Calculated properties

LaCoCu2 (R3m) by DFT-PBEsol → elastic constant C13 49.27 GPa, elastic constant C33 143.3 GPa, elastic constant C44 12.33 GPa, Poisson's ratio (Hill average) 0.342
Li2ZnSiSe4 (I-4), on the lattice of Li2CdSiSe4 by r²SCAN50 → calculated band gap 6.16 eV
Al₃GaP₄ (Amm2) by r²SCAN+D3(BJ) → static permittivity 9.7
MgGeZn₂O₄ (Pmm2), on the lattice of MgSnZn2O4 by r²SCAN-L → calculated band gap 1.71 eV
LaAuO (P4/nmm) by HISS → calculated smallest direct gap 0.696 eV, hole mass (harmonic mean over directions) 0.564 m_e, shear modulus (Hill average) 23.65 GPa, Young's modulus (Hill average) 64.37 GPa, elastic constant C11 129.2 GPa, elastic constant C12 49.70 GPa
Ti3CuAl2 (P2/m) by EAM (force field) (remark: without LO-TO splitting) → top optical phonon 315 cm-1
PbHg₃S₄ (I4̄2m) by r²SCAN0+SOC → calculated smallest direct gap 2.816 eV
Pt₇Au (Fm3̄m) by AM05 (remark: doubtful) → density of states within about 0.2 eV of the Fermi level 1.502 states/eV per atom
zinc-blende SiGe (F-43m), -1% biaxial strain in the (110) plane by GFN1-xTB (tight binding) → energy relative to the unstrained cell 2.125 meV/atom, mean in-plane stress, positive in tension -1.513 GPa
MgZn₄S₅ (I4̄m2) by DFT-HSE06 (remark: doubtful: it includes the strain energy of another functional's geometry) → energy of formation -1.09 eV/atom
ScY2AlO6 (C2/m) by HSE12s → calculated smallest direct gap 6.155 eV
BaSi₄O₉ (C2) by DFT-PBEsol (remark: doubtful) → hole mass (harmonic mean over directions) 2.084 m_e